a-HfSiO4, one H2 molecule, at one cell's bottleneck, in a ring of 3 Hf, 2 Si and 5 O atoms, centred 2.06 Å from the nearest atom of the undisturbed glass, closest contact H to O 2.22 Å by r2SCAN+rVV10 (remark: a learned potential made the glass; the top is approximate, as no saddle converged) -> jump length across the barrier 5.5 Å, largest net atomic displacement in the glass network on barrier crossing 0.1 Å, hopping barrier for that one jump from its shallower minimum, using coarser settings 0.37 eV, E_TS − E(deeper site) for that single hop at coarser settings 0.62 eV
fluorinated silica glass (SiOF) at 7 at.% F (simulated as Si36F8O68), one H2 molecule, at one cell's bottleneck, in a ring of 7 Si and 7 O atoms, centred 2.06 Å from the nearest atom of the undisturbed glass, closest contact H to O 2.37 Å by r2SCAN+rVV10 (remark: the glass is a bond-switching model) -> jump length across the barrier 5.3 Å, largest net atomic displacement in the glass network on barrier crossing 0.2 Å, hopping barrier for that one jump from its shallower minimum, using coarser settings 0.24 eV, E_TS − E(deeper site) for that single hop at coarser settings 0.37 eV
a-SiCN:H (21 at.% H, Si46N32C26H28), one Kr atom, at one cell's bottleneck, in a ring of 6 Si, 3 C and 3 N atoms, centred 0.7 Å from the nearest atom of the undisturbed glass, closest contact Kr to H 2.34 Å by r2SCAN+rVV10 (remark: the glass is a bond-switching model; bonds of the glass change) -> jump length across the barrier 4.7 Å, largest net atomic displacement in the glass network on barrier crossing 1.3 Å, hopping barrier for that one jump from its shallower minimum, using coarser settings 2.61 eV, E_TS − E(deeper site) for that single hop at coarser settings 2.93 eV
amorphous TiO2, one He atom, at one cell's bottleneck, in a ring of 5 Ti and 5 O atoms, centred 1.63 Å from the nearest atom of the undisturbed glass, closest contact He to O 2.17 Å by r2SCAN+rVV10 (remark: a learned potential made the glass; bonds of the glass change) -> jump length across the barrier 4.7 Å, largest net atomic displacement in the glass network on barrier crossing 0.1 Å, hopping barrier for that one jump from its shallower minimum, using coarser settings 0.73 eV, E_TS − E(deeper site) for that single hop at coarser settings 0.88 eV
SiBCN glass (H atomic fraction 8%, model stoichiometry Si28B24N54C8H10), one NH3 molecule, at one cell's bottleneck, centred 1.35 Å from the nearest atom of the undisturbed glass, closest contact N to H 1.63 Å by r2SCAN+rVV10 (remark: the glass is a bond-switching model; for the intact gas, which may also react with the glass; the gas only turns or shifts at the saddle; the barrier is only a lower bound for its path; a lower path may be missing) -> jump length across the barrier 0.1 Å, largest net atomic displacement in the glass network on barrier crossing 0.2 Å, hopping barrier for that one jump from its shallower minimum, using coarser settings 1.06 eV, E_TS − E(deeper site) for that single hop at coarser settings 1.07 eV
a-SiN:H with 20 at.% H (Si44N62H26 model), one N2 molecule, at one cell's bottleneck, in a ring of 6 Si and 6 N atoms, centred 1.52 Å from the nearest atom of the undisturbed glass, closest contact N to H 2.03 Å by r2SCAN+rVV10 (remark: the glass is a bond-switching model; for the intact gas, which may also react with the glass) -> jump length across the barrier 5.5 Å, largest net atomic displacement in the glass network on barrier crossing 1.4 Å, hopping barrier for that one jump from its shallower minimum, using coarser settings 2.34 eV, E_TS − E(deeper site) for that single hop at coarser settings 2.94 eV
silicon oxycarbide (amorphous, 9 at% C, 0 at% H, model formula Si42C10O64), one He atom, at one cell's bottleneck, in a ring of 7 Si and 7 O atoms, centred 2.3 Å from the nearest atom of the undisturbed glass, closest contact He to O 2.38 Å by r2SCAN+rVV10 (remark: the glass is a bond-switching model) -> jump length across the barrier 5.6 Å, largest net atomic displacement in the glass network on barrier crossing 0.0 Å, hopping barrier for that one jump from its shallower minimum, using coarser settings 0.16 eV, E_TS − E(deeper site) for that single hop at coarser settings 0.16 eV
a-Ta2O5, one He atom, at one cell's bottleneck, in a ring of 5 Ta and 5 O atoms, centred 1.84 Å from the nearest atom of the undisturbed glass, closest contact He to O 2.37 Å by r2SCAN+rVV10 (remark: a learned potential made the glass) -> jump length across the barrier 5.4 Å, largest net atomic displacement in the glass network on barrier crossing 0.1 Å, hopping barrier for that one jump from its shallower minimum, using coarser settings 0.26 eV, E_TS − E(deeper site) for that single hop at coarser settings 0.33 eV
methyl-terminated OSG (SiCOH) with Me/Si = 1.0 (Si22C22O33H66 cell), one HF molecule, at one cell's bottleneck, centred 1.59 Å from the nearest atom of the undisturbed glass, closest contact H to H 1.98 Å by r2SCAN+rVV10 (remark: the glass is a bond-switching model) -> jump length across the barrier 2.3 Å, largest net atomic displacement in the glass network on barrier crossing 1.8 Å, hopping barrier for that one jump from its shallower minimum, using coarser settings 0.16 eV, E_TS − E(deeper site) for that single hop at coarser settings 0.20 eV
amorphous sp² network of BN, one HF molecule, at one cell's bottleneck, in a ring of 9 B and 9 N atoms, centred 2.15 Å from the nearest atom of the undisturbed glass, closest contact H to N 1.45 Å by r2SCAN+rVV10 (remark: the glass is a bond-switching model; for the intact gas, which may also react with the glass) -> jump length across the barrier 3.4 Å, largest net atomic displacement in the glass network on barrier crossing 0.3 Å, hopping barrier for that one jump from its shallower minimum, using coarser settings 0.43 eV, E_TS − E(deeper site) for that single hop at coarser settings 0.46 eV
amorphous ZrO2, one He atom, at one cell's bottleneck, in a ring of 3 Zr and 3 O atoms, centred 1.29 Å from the nearest atom of the undisturbed glass, closest contact He to O 1.98 Å by r2SCAN+rVV10 (remark: a learned potential made the glass; bonds of the glass change) -> jump length across the barrier 5.1 Å, largest net atomic displacement in the glass network on barrier crossing 0.6 Å, hopping barrier for that one jump from its shallower minimum, using coarser settings 1.20 eV, E_TS − E(deeper site) for that single hop at coarser settings 2.14 eV
a-SiCN:H (39 at.% H, Si36N22C28H54), one H2 molecule, at one cell's bottleneck, in a ring of 12 Si, 5 C and 7 N atoms, centred 1.75 Å from the nearest atom of the undisturbed glass, closest contact H to H 1.87 Å by r2SCAN+rVV10 (remark: the glass is a bond-switching model) -> jump length across the barrier 6.4 Å, largest net atomic displacement in the glass network on barrier crossing 0.1 Å, hopping barrier for that one jump from its shallower minimum, using coarser settings 0.73 eV, E_TS − E(deeper site) for that single hop at coarser settings 0.77 eV
a-SiO2, one Kr atom, at one cell's bottleneck, in a ring of 9 Si and 9 O atoms, centred 2.18 Å from the nearest atom of the undisturbed glass, closest contact Kr to O 2.70 Å by r2SCAN+rVV10 (remark: a learned potential made the glass) -> jump length across the barrier 6.2 Å, largest net atomic displacement in the glass network on barrier crossing 0.6 Å, hopping barrier for that one jump from its shallower minimum, using coarser settings 1.51 eV, E_TS − E(deeper site) for that single hop at coarser settings 2.01 eV
amorphous Al2SiO5, one H2O molecule, at one cell's bottleneck, in a ring of 4 Al, 2 Si and 6 O atoms, centred 1.58 Å from the nearest atom of the undisturbed glass, closest contact H to O 1.35 Å by r2SCAN+rVV10 (remark: a learned potential made the glass; for the intact gas, which may also react with the glass; a lower path may be missing) -> jump length across the barrier 5.0 Å, largest net atomic displacement in the glass network on barrier crossing 1.3 Å, hopping barrier for that one jump from its shallower minimum, using coarser settings 1.57 eV, E_TS − E(deeper site) for that single hop at coarser settings 2.14 eV
porous organosilica glass (SiCOH) with Me/Si = 2/3 (simulation cell: Si27C18O45H54), one H2 molecule, at one cell's bottleneck, centred 1.94 Å from the nearest atom of the undisturbed glass, closest contact H to H 2.32 Å by r2SCAN+rVV10 (remark: the glass is a bond-switching model; one of the path's saddles is unconfirmed, so the barrier may be too low) -> jump length across the barrier 1.0 Å, largest net atomic displacement in the glass network on barrier crossing 0.1 Å, hopping barrier for that one jump from its shallower minimum, using coarser settings 0.08 eV, E_TS − E(deeper site) for that single hop at coarser settings 0.08 eV
organosilicate glass (SiCOH) with one methyl group to three Si (modelled as Si30C10O55H30), one Kr atom, at one cell's bottleneck, centred 1.52 Å from the nearest atom of the undisturbed glass, closest contact Kr to H 2.78 Å by r2SCAN+rVV10 (remark: the glass is a bond-switching model) -> jump length across the barrier 5.5 Å, largest net atomic displacement in the glass network on barrier crossing 0.3 Å, hopping barrier for that one jump from its shallower minimum, using coarser settings 0.32 eV, E_TS − E(deeper site) for that single hop at coarser settings 0.37 eV
hydrogenated a-Si containing 10 atomic percent hydrogen (represented by H12Si108), one CH4 molecule, at one cell's bottleneck, in a ring of 9 Si atoms, centred 1.64 Å from the nearest atom of the undisturbed glass, closest contact H to H 1.96 Å by r2SCAN+rVV10 (remark: a learned potential made the glass; bonds of the glass change; a lower path may be missing) -> jump length across the barrier 6.3 Å, largest net atomic displacement in the glass network on barrier crossing 0.6 Å, hopping barrier for that one jump from its shallower minimum, using coarser settings 3.22 eV, E_TS − E(deeper site) for that single hop at coarser settings 5.67 eV
hydrogenated amorphous SiC with 42 atomic percent hydrogen (simulated as Si40C44H60), one Xe atom, at one cell's bottleneck, centred 1.04 Å from the nearest atom of the undisturbed glass, closest contact Xe to H 2.36 Å by r2SCAN+rVV10 (remark: the glass is a bond-switching model; the top is approximate, as no saddle converged) -> jump length across the barrier 6.8 Å, largest net atomic displacement in the glass network on barrier crossing 0.7 Å, hopping barrier for that one jump from its shallower minimum, using coarser settings 1.67 eV, E_TS − E(deeper site) for that single hop at coarser settings 3.68 eV
phosphosilicate glass with one P to eight Si (modelled as Si32P4O74), one CH4 molecule, at one cell's bottleneck, in a ring of 7 Si, 2 P and 9 O atoms, centred 1.8 Å from the nearest atom of the undisturbed glass, closest contact H to O 2.02 Å by r2SCAN+rVV10 (remark: the glass is a bond-switching model) -> jump length across the barrier 3.7 Å, largest net atomic displacement in the glass network on barrier crossing 0.7 Å, hopping barrier for that one jump from its shallower minimum, using coarser settings 0.38 eV, E_TS − E(deeper site) for that single hop at coarser settings 1.27 eV
amorphous Si3N4, one Ar atom, at one cell's bottleneck, in a ring of 6 Si and 6 N atoms, centred 1.08 Å from the nearest atom of the undisturbed glass, closest contact Ar to Si 2.13 Å by r2SCAN+rVV10 (remark: a learned potential made the glass; bonds of the glass change) -> jump length across the barrier 2.5 Å, largest net atomic displacement in the glass network on barrier crossing 1.7 Å, hopping barrier for that one jump from its shallower minimum, using coarser settings 2.16 eV, E_TS − E(deeper site) for that single hop at coarser settings 2.51 eV
a-Si4O5N2, one NO molecule, at one cell's bottleneck, in a ring of 7 Si, 4 N and 3 O atoms, centred 1.99 Å from the nearest atom of the undisturbed glass, closest contact N to N 2.38 Å by r2SCAN+rVV10 (remark: a learned potential made the glass; the search can miss sites where the gas takes an electron or reacts) -> jump length across the barrier 2.6 Å, largest net atomic displacement in the glass network on barrier crossing 0.6 Å, hopping barrier for that one jump from its shallower minimum, using coarser settings 0.11 eV, E_TS − E(deeper site) for that single hop at coarser settings 0.93 eV
amorphous SiO2 network averaging 1/6 OH group per Si atom (model stoichiometry Si36O75H6), one H2 molecule, at one cell's bottleneck, in a ring of 11 Si and 11 O atoms, centred 2.32 Å from the nearest atom of the undisturbed glass, closest contact H to O 2.25 Å by r2SCAN+rVV10 (remark: the glass is a bond-switching model) -> jump length across the barrier 2.8 Å, largest net atomic displacement in the glass network on barrier crossing 0.3 Å, hopping barrier for that one jump from its shallower minimum, using coarser settings 0.13 eV, E_TS − E(deeper site) for that single hop at coarser settings 0.23 eV
a-Al2O3, one He atom, at one cell's bottleneck, in a ring of 6 Al and 6 O atoms, centred 1.7 Å from the nearest atom of the undisturbed glass, closest contact He to O 2.06 Å by r2SCAN+rVV10 (remark: a learned potential made the glass) -> jump length across the barrier 4.9 Å, largest net atomic displacement in the glass network on barrier crossing 0.1 Å, hopping barrier for that one jump from its shallower minimum, using coarser settings 0.75 eV, E_TS − E(deeper site) for that single hop at coarser settings 1.03 eV
Si28B6P4O75 glass (a borophosphosilicate with Si, B and P in the atomic proportions 14:3:2), one CH4 molecule, at one cell's bottleneck, in a ring of 4 Si, 1 B, 2 P and 7 O atoms, centred 1.94 Å from the nearest atom of the undisturbed glass, closest contact H to O 2.14 Å by r2SCAN+rVV10 (remark: the glass is a bond-switching model) -> jump length across the barrier 5.0 Å, largest net atomic displacement in the glass network on barrier crossing 1.3 Å, hopping barrier for that one jump from its shallower minimum, using coarser settings 1.67 eV, E_TS − E(deeper site) for that single hop at coarser settings 1.71 eV
bridged organosilica glass (SiCOH) with 25% CH2 and 75% O bridges (simulated as Si32C16O48H32), one CH4 molecule, at one cell's bottleneck, in a ring of 10 Si, 3 C and 7 O atoms, centred 1.65 Å from the nearest atom of the undisturbed glass, closest contact H to H 1.86 Å by r2SCAN+rVV10 (remark: the glass is a bond-switching model) -> jump length across the barrier 6.3 Å, largest net atomic displacement in the glass network on barrier crossing 0.7 Å, hopping barrier for that one jump from its shallower minimum, using coarser settings 0.83 eV, E_TS − E(deeper site) for that single hop at coarser settings 1.68 eV
a-GeS2, one He atom, at one cell's bottleneck, in a ring of 9 Ge and 9 S atoms, centred 2.38 Å from the nearest atom of the undisturbed glass, closest contact He to S 2.76 Å by r2SCAN+rVV10 (remark: a learned potential made the glass) -> jump length across the barrier 3.7 Å, largest net atomic displacement in the glass network on barrier crossing 0.2 Å, hopping barrier for that one jump from its shallower minimum, using coarser settings 0.11 eV, E_TS − E(deeper site) for that single hop at coarser settings 0.25 eV
SiOCN glass (H atomic fraction 11%, model stoichiometry Si40O40N18C10H14), one Ar atom, at one cell's bottleneck, in a ring of 11 Si, 2 C, 2 N and 7 O atoms, centred 2.28 Å from the nearest atom of the undisturbed glass, closest contact Ar to H 2.42 Å by r2SCAN+rVV10 (remark: the glass is a bond-switching model) -> jump length across the barrier 7.5 Å, largest net atomic displacement in the glass network on barrier crossing 0.0 Å, hopping barrier for that one jump from its shallower minimum, using coarser settings 0.52 eV, E_TS − E(deeper site) for that single hop at coarser settings 0.54 eV
a-MgSiO3, one H2 molecule, at one cell's bottleneck, in a ring of 1 Mg, 4 Si and 5 O atoms, centred 1.74 Å from the nearest atom of the undisturbed glass, closest contact H to O 2.10 Å by r2SCAN+rVV10 (remark: a learned potential made the glass) -> jump length across the barrier 5.7 Å, largest net atomic displacement in the glass network on barrier crossing 0.1 Å, hopping barrier for that one jump from its shallower minimum, using coarser settings 1.38 eV, E_TS − E(deeper site) for that single hop at coarser settings 1.44 eV
a-Si2N2O, one triplet O2 molecule, at one cell's bottleneck, in a ring of 5 Si, 4 N and 1 O atoms, centred 1.9 Å from the nearest atom of the undisturbed glass, closest contact O to O 2.20 Å by r2SCAN+rVV10 (remark: a learned potential made the glass; the search can miss sites where the gas takes an electron or reacts; for the intact gas, which may also react with the glass; the gas is partly an ion, which semilocal DFT favours) -> jump length across the barrier 6.1 Å, largest net atomic displacement in the glass network on barrier crossing 0.2 Å, hopping barrier for that one jump from its shallower minimum, using coarser settings 2.66 eV, E_TS − E(deeper site) for that single hop at coarser settings 3.63 eV
a-HfAl2O5, one H2O molecule, at one cell's bottleneck, centred 1.73 Å from the nearest atom of the undisturbed glass, closest contact H to O 1.30 Å by r2SCAN+rVV10 (remark: a learned potential made the glass; for the intact gas, which may also react with the glass) -> jump length across the barrier 0.8 Å, largest net atomic displacement in the glass network on barrier crossing 0.5 Å, hopping barrier for that one jump from its shallower minimum, using coarser settings 0.08 eV, E_TS − E(deeper site) for that single hop at coarser settings 0.15 eV
amorphous SiOₓ with x = 1.5 (modelled as Si44O66), one H2O molecule, at one cell's bottleneck, in a ring of 7 Si and 6 O atoms, centred 1.92 Å from the nearest atom of the undisturbed glass, closest contact H to O 1.60 Å by r2SCAN+rVV10 (remark: the glass is a bond-switching model) -> jump length across the barrier 2.4 Å, largest net atomic displacement in the glass network on barrier crossing 0.6 Å, hopping barrier for that one jump from its shallower minimum, using coarser settings 0.09 eV, E_TS − E(deeper site) for that single hop at coarser settings 0.69 eV
hydrogenated a-C containing 36 atom % H (C96H54 supercell), one Ar atom, at one cell's bottleneck, centred 1.46 Å from the nearest atom of the undisturbed glass, closest contact Ar to H 1.93 Å by r2SCAN+rVV10 (remark: the glass is a bond-switching model) -> jump length across the barrier 6.9 Å, largest net atomic displacement in the glass network on barrier crossing 0.2 Å, hopping barrier for that one jump from its shallower minimum, using coarser settings 2.72 eV, E_TS − E(deeper site) for that single hop at coarser settings 3.34 eV